Relaxed structures from a DFT study of N on C's site at the Si core of the Frank partial of vacancy type in SiC (P63mc)

They can include metastable forms and reference structures, such as a clean host or a free molecule. Learned potentials proposed many of the starting structures, and made any amorphous part.

The defect in the dipole's cell (C359NSi360, charge +1), relaxed in r2SCAN:
720
Lattice="15.9459 -19.0004 0.0069 16.0182 19.0004 0.1043 0 0 12.3107" pbc="T T T"
Si 19.472 -8.434 0.049
C 21.252 -8.994 0.052
C 14.195 -6.488 0.05
C 19.48 -6.543 0.072
Si 15.98 -5.931 0.068
Si 21.234 -5.867 0.075
C 16.03 -4.059 0.105
C 21.251 -3.993 0.095
C 10.71 -3.708 0.067
Si 17.79 -3.441 0.11
Si 12.548 -3.337 0.104
C 17.872 -1.565 0.15
Si 21.348 -0.931 0.147
C 8.991 2.864 0.12
Si 21.246 4.003 0.143
C 10.689 5.604 0.116
Si 7.117 5.746 0.066
C 16.011 5.929 0.123
C 21.275 5.851 0.105
Si 12.457 6.374 0.119
Si 17.768 6.573 0.114
C 7.126 7.655 0.065
C 12.468 8.253 0.097
C 17.769 8.463 0.09
Si 10.659 8.68 0.087
Si 15.991 9.079 0.09
C 10.662 10.563 0.066
C 12.693 -1.511 0.187
Si 10.981 -0.871 0.236
Si 16.128 -0.937 0.161
C 16.129 0.929 0.193
Si 14.389 1.55 0.208
Si 19.507 1.556 0.211
C 14.296 3.409 0.163
C 19.501 3.409 0.154
Si 10.734 3.745 0.154
Si 16.03 4.058 0.153
C 11.046 0.918 0.295
N 21.226 0.905 0.277
Si 9.225 1.025 0.399
Si 6.355 0.232 1.222
C 4.492 -0.356 1.343
C 7.998 -3.316 1.405
C 2.627 -2.901 1.443
Si 4.457 -2.304 1.416
Si 0.79 0.325 1.424
C 25.272 0.453 1.362
C 16.782 -16.752 1.468
C 18.617 -14.199 1.519
C 13.231 -14.038 1.5
Si 15.031 -13.487 1.512
Si 20.406 -13.517 1.547
C 15.04 -11.569 1.542
C 9.727 -11.102 1.518
Si 13.284 -10.823 1.536
C 7.944 -8.387 1.501
Si 11.513 -8.147 1.538
C 6.164 -5.673 1.475
Si 7.97 -5.222 1.461
Si 24.233 -1.106 1.549
C 30.892 -0.306 1.536
Si 27.201 0.528 1.485
C 6.349 2.286 1.478
Si 2.665 2.879 1.468
C 20.4 -11.586 1.574
Si 18.607 -10.996 1.561
C 18.597 -9.094 1.581
C 13.264 -8.931 1.555
C 23.924 -8.746 1.601
Si 16.829 -8.457 1.577
Si 22.118 -8.305 1.596
C 16.844 -6.565 1.604
C 22.117 -6.434 1.61
C 11.519 -6.265 1.556
Si 18.609 -5.937 1.614
Si 13.338 -5.833 1.592
Si 23.865 -5.711 1.6
C 18.648 -4.058 1.642
C 13.398 -3.983 1.638
C 23.842 -3.885 1.597
Si 15.18 -3.419 1.65
Si 20.396 -3.402 1.64
Si 9.817 -3.011 1.61
Si 25.5 -2.981 1.591
C 29.11 -2.933 1.567
C 27.366 2.519 1.564
Si 29.19 3.027 1.576
Si 8.039 3.308 1.632
Si 23.877 3.798 1.572
C 8.029 5.219 1.618
C 23.927 5.64 1.59
Si 25.752 6.002 1.601
Si 9.776 6.096 1.647
Si 20.414 6.511 1.643
C 9.796 7.981 1.628
Si 7.981 8.374 1.606
C 15.123 8.422 1.634
C 20.418 8.39 1.621
Si 23.993 8.726 1.609
Si 13.328 8.941 1.631
Si 18.654 9.079 1.624
C 13.319 10.841 1.608
C 18.642 10.976 1.606
Si 11.511 11.297 1.602
Si 22.201 11.418 1.601
Si 16.858 11.634 1.603
C 11.496 13.214 1.59
C 16.841 13.556 1.583
Si 13.219 14.086 1.581
Si 18.639 14.175 1.575
Si 14.973 16.755 1.554
C 15.278 -1.554 1.698
C 20.494 -1.524 1.677
Si 13.549 -0.916 1.725
Si 18.724 -0.943 1.693
C 18.715 0.925 1.741
Si 16.959 1.564 1.728
C 11.681 3.32 1.706
C 22.084 3.337 1.669
C 16.899 3.437 1.694
Si 13.41 3.99 1.697
Si 18.639 4.057 1.693
C 13.372 5.84 1.663
C 18.643 5.928 1.655
Si 15.124 6.537 1.658
C 9.951 -1.18 1.804
C 13.572 0.926 1.757
Si 11.83 1.506 1.809
Si 22.186 1.51 1.865
C 8.766 -0.068 2.047
C 7.283 -0.557 2.61
Si 7.18 -2.508 2.899
Si 3.567 0.307 2.916
Si 24.521 1.262 2.851
C 14.041 -16.691 3.005
Si 15.875 -16.097 3.013
C 15.912 -14.172 3.046
Si 12.38 -13.299 3.044
Si 8.846 -7.847 3.04
C 8.832 -5.949 3.018
Si 5.312 -4.945 3.006
C 5.345 -3.002 2.966
C 1.718 -0.324 2.953
C 28.065 -0.271 3.044
C 3.586 2.238 2.998
Si 5.405 2.909 3.026
Si 17.713 -13.555 3.062
C 17.716 -11.635 3.093
C 12.379 -11.386 3.07
Si 15.941 -10.969 3.087
Si 21.264 -10.885 3.121
Si 10.635 -10.569 3.06
C 15.935 -9.073 3.108
C 21.252 -8.994 3.129
C 10.598 -8.678 3.07
Si 14.177 -8.366 3.101
Si 19.472 -8.434 3.126
Si 24.798 -8.041 3.14
C 14.195 -6.488 3.128
C 19.481 -6.544 3.149
C 24.799 -6.167 3.138
Si 15.981 -5.931 3.146
Si 10.66 -5.571 3.095
Si 26.522 -5.271 3.135
C 10.71 -3.708 3.145
Si 22.993 -3.319 3.139
C 26.493 -3.337 3.128
Si 28.162 -2.335 3.101
C 23.16 -1.419 3.115
Si 29.967 0.356 3.074
C 24.686 3.083 3.095
Si 26.547 3.321 3.113
C 5.382 4.872 3.079
C 26.595 5.241 3.136
Si 7.117 5.746 3.144
Si 23.074 6.331 3.141
C 7.126 7.655 3.142
C 23.075 8.203 3.146
C 10.662 10.563 3.143
C 21.303 10.847 3.143
C 15.975 10.981 3.146
Si 14.175 11.551 3.143
Si 19.538 11.588 3.141
C 14.147 13.494 3.123
C 19.528 13.507 3.119
Si 15.929 14.188 3.118
C 15.903 16.117 3.096
Si 17.728 16.751 3.084
Si 21.234 -5.865 3.152
C 16.031 -4.059 3.182
C 21.252 -3.992 3.17
Si 17.793 -3.439 3.189
Si 12.548 -3.337 3.182
C 17.876 -1.564 3.227
Si 16.132 -0.937 3.238
Si 21.367 -0.919 3.232
C 8.991 2.864 3.197
C 14.297 3.409 3.24
C 19.492 3.42 3.232
Si 10.734 3.745 3.232
Si 21.245 3.986 3.222
Si 16.032 4.057 3.231
C 10.689 5.604 3.194
C 21.278 5.844 3.179
C 16.012 5.929 3.2
Si 12.457 6.374 3.197
Si 17.769 6.571 3.192
C 12.468 8.253 3.174
C 17.769 8.462 3.167
Si 10.659 8.68 3.165
Si 21.321 8.959 3.155
Si 15.991 9.078 3.168
C 12.693 -1.511 3.265
Si 10.981 -0.871 3.314
C 16.136 0.929 3.268
C 21.28 0.915 3.347
Si 14.393 1.55 3.284
Si 19.541 1.555 3.298
C 11.046 0.918 3.373
Si 9.225 1.025 3.477
Si 6.355 0.232 4.3
C 4.492 -0.356 4.421
C 25.271 0.453 4.435
C 16.782 -16.752 4.546
Si 7.97 -5.222 4.539
C 7.998 -3.316 4.483
C 2.627 -2.901 4.521
Si 4.457 -2.304 4.494
Si 0.791 0.325 4.502
Si 2.665 2.879 4.546
C 18.617 -14.199 4.597
C 13.231 -14.038 4.578
Si 15.031 -13.487 4.59
Si 20.406 -13.517 4.625
C 15.04 -11.569 4.62
C 9.729 -11.099 4.596
Si 18.607 -10.996 4.639
Si 13.284 -10.823 4.613
C 13.264 -8.931 4.632
C 7.944 -8.386 4.578
Si 11.513 -8.147 4.616
C 11.519 -6.265 4.634
C 6.164 -5.673 4.553
C 29.11 -2.934 4.645
Si 24.234 -1.111 4.624
C 30.893 -0.306 4.616
Si 27.2 0.528 4.563
C 6.349 2.286 4.556
C 27.365 2.519 4.642
Si 14.973 16.755 4.632
C 20.4 -11.586 4.651
C 18.597 -9.095 4.658
C 23.924 -8.746 4.678
Si 16.829 -8.457 4.655
Si 22.117 -8.305 4.673
C 16.844 -6.567 4.682
C 22.117 -6.434 4.687
Si 18.609 -5.938 4.692
Si 13.338 -5.832 4.669
Si 23.866 -5.714 4.679
C 18.647 -4.062 4.72
C 13.398 -3.983 4.716
C 23.845 -3.891 4.677
Si 15.181 -3.419 4.727
Si 20.395 -3.405 4.72
Si 9.817 -3.011 4.687
Si 25.501 -2.982 4.672
Si 29.19 3.027 4.653
Si 8.039 3.308 4.71
Si 23.875 3.802 4.66
C 8.029 5.219 4.696
C 23.931 5.645 4.667
C 13.373 5.84 4.74
C 18.642 5.93 4.734
Si 25.753 6.005 4.681
Si 9.776 6.096 4.724
Si 15.125 6.537 4.735
Si 20.415 6.508 4.72
C 9.796 7.981 4.706
Si 7.981 8.374 4.683
C 15.124 8.422 4.711
C 20.418 8.388 4.697
Si 23.994 8.726 4.686
Si 13.329 8.94 4.709
Si 18.655 9.078 4.702
C 13.319 10.841 4.685
C 18.642 10.975 4.683
Si 11.511 11.297 4.68
Si 22.201 11.418 4.679
Si 16.858 11.634 4.681
C 11.496 13.214 4.667
C 16.841 13.556 4.66
Si 13.218 14.086 4.659
Si 18.638 14.175 4.653
C 15.28 -1.554 4.775
C 20.494 -1.541 4.759
Si 13.551 -0.916 4.802
Si 18.733 -0.938 4.771
C 13.574 0.926 4.833
C 18.704 0.927 4.825
Si 16.962 1.563 4.809
C 11.682 3.32 4.783
C 16.898 3.438 4.773
C 22.09 3.357 4.764
Si 13.411 3.989 4.774
Si 18.64 4.057 4.769
C 9.951 -1.18 4.882
Si 11.831 1.506 4.886
Si 22.18 1.515 4.951
C 8.766 -0.068 5.124
C 7.283 -0.558 5.688
Si 24.488 1.275 5.914
C 5.345 -3.002 6.044
Si 7.18 -2.508 5.977
C 1.717 -0.324 6.031
Si 3.566 0.307 5.994
C 14.04 -16.691 6.083
Si 15.874 -16.097 6.091
C 15.912 -14.172 6.124
Si 17.713 -13.555 6.139
Si 12.382 -13.296 6.122
C 12.381 -11.384 6.148
Si 10.636 -10.567 6.138
C 10.599 -8.677 6.148
Si 8.846 -7.847 6.117
C 8.832 -5.949 6.096
Si 5.312 -4.946 6.084
C 28.062 -0.271 6.123
C 3.586 2.238 6.076
Si 5.405 2.909 6.104
C 17.716 -11.636 6.171
Si 15.941 -10.969 6.164
Si 21.264 -10.885 6.199
C 15.934 -9.073 6.186
C 21.252 -8.994 6.207
Si 14.177 -8.366 6.178
Si 19.472 -8.435 6.204
Si 24.798 -8.042 6.219
C 14.195 -6.488 6.205
C 19.481 -6.545 6.227
C 24.8 -6.17 6.217
Si 15.98 -5.931 6.224
Si 21.235 -5.867 6.23
Si 10.66 -5.571 6.172
Si 26.522 -5.272 6.213
C 21.253 -3.997 6.25
C 10.71 -3.708 6.223
Si 22.992 -3.32 6.215
C 26.494 -3.339 6.208
Si 28.161 -2.336 6.18
C 23.157 -1.42 6.19
Si 29.964 0.356 6.152
C 24.696 3.092 6.174
Si 26.546 3.326 6.191
C 5.382 4.873 6.157
C 26.6 5.247 6.213
Si 7.117 5.747 6.222
Si 23.074 6.333 6.217
C 7.126 7.655 6.22
C 23.076 8.204 6.223
C 17.769 8.463 6.245
Si 10.659 8.68 6.242
Si 21.321 8.958 6.233
Si 15.991 9.079 6.246
C 10.663 10.563 6.221
C 21.303 10.847 6.22
C 15.974 10.981 6.224
Si 14.174 11.552 6.22
Si 19.538 11.588 6.218
C 14.147 13.494 6.201
C 19.528 13.507 6.196
Si 15.929 14.188 6.196
C 15.902 16.118 6.174
Si 17.728 16.751 6.162
C 16.031 -4.059 6.26
Si 17.793 -3.439 6.265
Si 12.548 -3.337 6.259
C 17.876 -1.564 6.304
C 12.694 -1.511 6.342
Si 16.133 -0.936 6.316
Si 21.363 -0.917 6.306
C 16.131 0.929 6.347
C 8.991 2.864 6.275
C 14.296 3.409 6.318
C 19.494 3.421 6.311
Si 10.735 3.745 6.31
Si 21.247 3.991 6.302
Si 16.031 4.057 6.308
C 10.689 5.604 6.271
C 21.277 5.849 6.261
C 16.012 5.929 6.278
Si 12.457 6.374 6.274
Si 17.77 6.573 6.27
C 12.468 8.253 6.252
Si 10.981 -0.871 6.392
C 11.047 0.918 6.45
Si 14.392 1.55 6.363
Si 19.544 1.552 6.375
C 21.283 0.914 6.455
Si 9.225 1.025 6.554
Si 6.356 0.232 7.377
C 4.493 -0.356 7.499
C 25.258 0.459 7.505
C 16.781 -16.752 7.624
C 6.164 -5.673 7.631
Si 7.97 -5.222 7.616
C 7.998 -3.316 7.561
C 2.627 -2.901 7.598
Si 4.457 -2.304 7.572
Si 0.789 0.325 7.58
Si 27.189 0.532 7.637
C 6.349 2.286 7.634
Si 2.665 2.879 7.623
C 18.617 -14.199 7.674
C 13.231 -14.037 7.655
Si 15.031 -13.487 7.668
Si 20.406 -13.517 7.703
C 15.04 -11.569 7.698
C 20.4 -11.586 7.729
C 9.729 -11.098 7.673
Si 18.607 -10.996 7.717
Si 13.285 -10.822 7.691
C 18.597 -9.095 7.736
C 13.264 -8.93 7.71
Si 16.829 -8.457 7.732
C 7.944 -8.386 7.656
Si 11.513 -8.147 7.694
C 11.519 -6.265 7.712
Si 13.338 -5.832 7.747
Si 25.499 -2.98 7.749
C 29.108 -2.933 7.724
Si 24.232 -1.108 7.696
C 30.89 -0.306 7.695
C 27.364 2.521 7.719
Si 29.189 3.028 7.731
Si 23.878 3.804 7.734
C 23.932 5.647 7.744
C 11.495 13.214 7.746
C 16.841 13.556 7.738
Si 13.218 14.087 7.737
Si 18.639 14.175 7.731
Si 14.972 16.755 7.711
C 23.924 -8.745 7.757
Si 22.117 -8.306 7.752
C 16.844 -6.567 7.759
C 22.117 -6.434 7.767
Si 18.608 -5.938 7.769
Si 23.865 -5.713 7.757
C 18.646 -4.063 7.798
C 13.398 -3.983 7.794
C 23.844 -3.891 7.755
Si 15.181 -3.419 7.804
Si 20.395 -3.406 7.797
Si 9.817 -3.011 7.765
C 20.492 -1.543 7.838
Si 18.731 -0.939 7.847
Si 8.039 3.307 7.787
C 22.092 3.358 7.847
Si 18.639 4.058 7.843
C 8.029 5.218 7.773
C 13.373 5.84 7.818
C 18.642 5.931 7.813
Si 25.754 6.006 7.757
Si 9.776 6.096 7.802
Si 15.125 6.537 7.813
Si 20.414 6.509 7.797
C 9.796 7.981 7.784
Si 7.981 8.374 7.761
C 15.124 8.422 7.789
C 20.418 8.39 7.777
Si 23.994 8.726 7.763
Si 13.329 8.941 7.786
Si 18.655 9.078 7.78
C 13.319 10.841 7.763
C 18.642 10.976 7.761
Si 11.511 11.297 7.758
Si 22.201 11.418 7.756
Si 16.858 11.634 7.759
C 15.279 -1.554 7.852
Si 13.55 -0.916 7.879
C 13.573 0.926 7.912
C 18.702 0.926 7.905
Si 16.96 1.563 7.885
C 11.681 3.32 7.861
C 16.897 3.438 7.851
Si 13.41 3.99 7.852
C 9.951 -1.18 7.959
Si 11.83 1.506 7.964
Si 22.174 1.516 8.043
C 8.766 -0.068 8.202
C 7.283 -0.558 8.765
Si 24.481 1.28 8.984
C 5.346 -3.002 9.121
Si 7.18 -2.508 9.054
C 1.718 -0.324 9.109
Si 3.567 0.307 9.071
C 14.039 -16.691 9.16
Si 15.874 -16.097 9.168
C 15.912 -14.172 9.202
Si 17.712 -13.555 9.217
Si 12.382 -13.296 9.199
C 17.716 -11.636 9.248
C 12.381 -11.384 9.226
Si 15.941 -10.969 9.242
Si 10.636 -10.568 9.216
C 10.599 -8.678 9.226
Si 8.846 -7.847 9.195
C 8.832 -5.949 9.174
Si 5.313 -4.945 9.162
C 28.048 -0.268 9.202
Si 29.959 0.357 9.231
C 3.586 2.238 9.154
Si 5.405 2.909 9.181
C 5.382 4.872 9.234
Si 17.728 16.751 9.239
Si 21.264 -10.885 9.277
C 15.934 -9.073 9.264
C 21.252 -8.994 9.285
Si 14.177 -8.366 9.256
Si 19.472 -8.435 9.282
Si 24.797 -8.041 9.298
C 14.195 -6.488 9.283
C 19.48 -6.544 9.305
C 24.798 -6.166 9.297
Si 15.98 -5.931 9.301
Si 21.234 -5.866 9.308
Si 10.66 -5.571 9.25
Si 26.522 -5.271 9.292
C 16.03 -4.059 9.338
C 21.251 -3.994 9.33
C 10.71 -3.708 9.3
Si 17.792 -3.44 9.342
Si 12.548 -3.337 9.337
Si 22.991 -3.318 9.291
C 26.49 -3.337 9.287
Si 28.157 -2.334 9.258
C 23.155 -1.42 9.267
C 24.696 3.094 9.251
Si 26.545 3.328 9.267
C 26.599 5.247 9.291
C 10.689 5.604 9.349
Si 7.117 5.746 9.299
C 21.276 5.847 9.341
Si 23.074 6.331 9.294
Si 17.769 6.572 9.347
C 7.126 7.655 9.298
C 23.076 8.203 9.301
C 12.468 8.253 9.33
C 17.769 8.462 9.324
Si 10.659 8.681 9.32
Si 21.321 8.959 9.31
Si 15.991 9.079 9.324
C 10.662 10.564 9.299
C 21.303 10.847 9.298
C 15.974 10.981 9.302
Si 14.175 11.552 9.298
Si 19.538 11.588 9.296
C 14.147 13.494 9.279
C 19.528 13.507 9.274
Si 15.929 14.188 9.273
C 15.902 16.117 9.252
C 17.874 -1.565 9.381
C 12.693 -1.511 9.42
Si 16.131 -0.937 9.393
Si 21.361 -0.919 9.379
C 16.131 0.929 9.426
Si 14.39 1.55 9.441
C 8.991 2.865 9.353
C 14.296 3.409 9.396
C 19.492 3.419 9.388
Si 10.734 3.745 9.387
Si 21.245 3.99 9.377
Si 16.031 4.058 9.385
C 16.011 5.929 9.356
Si 12.457 6.374 9.352
Si 10.981 -0.871 9.469
C 11.046 0.918 9.528
Si 19.538 1.554 9.45
C 21.276 0.912 9.555
Si 9.225 1.025 9.632
Si 6.355 0.232 10.455
C 7.998 -3.316 10.638
Si 4.457 -2.304 10.649
C 4.493 -0.356 10.576
C 25.226 0.475 10.596
C 16.781 -16.752 10.701
C 13.23 -14.038 10.733
Si 15.031 -13.487 10.745
C 7.944 -8.386 10.734
C 6.164 -5.673 10.708
Si 7.97 -5.222 10.694
C 2.627 -2.901 10.676
Si 0.79 0.325 10.657
Si 27.177 0.537 10.719
C 6.349 2.286 10.711
Si 2.665 2.879 10.701
C 18.616 -14.199 10.752
Si 20.406 -13.517 10.78
C 15.04 -11.569 10.775
C 20.4 -11.587 10.807
C 9.727 -11.101 10.751
Si 18.607 -10.996 10.794
Si 13.285 -10.822 10.769
C 18.597 -9.095 10.814
C 13.264 -8.93 10.788
C 23.924 -8.746 10.834
Si 16.829 -8.457 10.81
Si 22.118 -8.305 10.829
Si 11.513 -8.147 10.771
C 16.844 -6.566 10.837
C 22.117 -6.433 10.844
C 11.519 -6.265 10.789
Si 18.609 -5.938 10.847
Si 13.338 -5.833 10.825
Si 23.864 -5.708 10.837
C 23.84 -3.882 10.836
Si 9.817 -3.011 10.842
Si 25.499 -2.977 10.829
C 29.109 -2.933 10.8
Si 24.228 -1.104 10.771
C 30.891 -0.306 10.77
C 27.362 2.522 10.797
Si 29.188 3.027 10.808
Si 23.882 3.797 10.813
C 23.927 5.64 10.823
Si 25.753 6.003 10.834
Si 7.981 8.374 10.839
Si 23.993 8.726 10.841
C 13.319 10.841 10.841
C 18.641 10.976 10.839
Si 11.511 11.297 10.835
Si 22.201 11.418 10.834
Si 16.858 11.634 10.836
C 11.496 13.214 10.823
C 16.841 13.556 10.816
Si 13.218 14.087 10.814
Si 18.639 14.175 10.808
Si 14.973 16.755 10.787
C 18.646 -4.06 10.876
C 13.398 -3.983 10.871
Si 15.18 -3.419 10.882
Si 20.394 -3.405 10.876
C 15.278 -1.554 10.93
C 20.489 -1.53 10.92
Si 18.72 -0.944 10.924
Si 8.039 3.308 10.865
C 11.681 3.32 10.939
C 22.084 3.34 10.933
C 16.898 3.437 10.929
Si 13.41 3.99 10.93
Si 18.638 4.057 10.918
C 8.029 5.218 10.851
C 13.372 5.841 10.896
C 18.642 5.929 10.892
Si 9.776 6.096 10.88
Si 15.124 6.537 10.891
Si 20.413 6.512 10.874
C 9.796 7.981 10.861
C 15.123 8.422 10.867
C 20.417 8.391 10.854
Si 13.328 8.941 10.864
Si 18.654 9.079 10.858
C 9.951 -1.18 11.037
Si 13.549 -0.916 10.957
C 13.572 0.926 10.99
C 18.703 0.923 10.984
Si 11.829 1.506 11.041
Si 16.954 1.563 10.964
Si 22.163 1.511 11.125
C 8.766 -0.068 11.279
C 7.283 -0.558 11.843
Si 7.18 -2.508 12.132
Si 3.567 0.307 12.149
Si 24.47 1.274 12.111
C 14.039 -16.691 12.237
Si 15.874 -16.097 12.246
Si 5.312 -4.945 12.239
C 5.345 -3.002 12.199
C 1.718 -0.324 12.186
C 3.586 2.238 12.231
C 15.912 -14.172 12.28
Si 17.712 -13.555 12.295
Si 12.381 -13.297 12.277
C 17.716 -11.636 12.326
C 12.38 -11.384 12.303
Si 15.941 -10.969 12.32
Si 10.635 -10.569 12.293
C 15.935 -9.073 12.342
C 10.598 -8.679 12.304
Si 14.177 -8.367 12.334
Si 8.846 -7.848 12.273
C 8.832 -5.949 12.251
Si 10.66 -5.571 12.328
Si 28.16 -2.335 12.334
C 28.055 -0.269 12.274
Si 29.963 0.357 12.305
Si 5.405 2.909 12.259
C 24.698 3.09 12.331
Si 26.547 3.325 12.345
C 5.382 4.873 12.312
C 15.903 16.117 12.329
Si 17.728 16.751 12.317
Si 21.264 -10.885 12.354
Si 24.798 -8.041 12.374
C 24.799 -6.167 12.372
Si 26.523 -5.272 12.368
Si 22.985 -3.313 12.373
C 26.494 -3.339 12.362
C 23.14 -1.387 12.35
C 26.598 5.245 12.369
Si 23.074 6.332 12.373
C 23.075 8.203 12.379
Si 21.321 8.959 12.388
C 21.303 10.847 12.376
C 15.974 10.981 12.38
Si 14.175 11.552 12.375
Si 19.538 11.588 12.374
C 14.148 13.494 12.356
C 19.528 13.507 12.352
Si 15.929 14.188 12.351
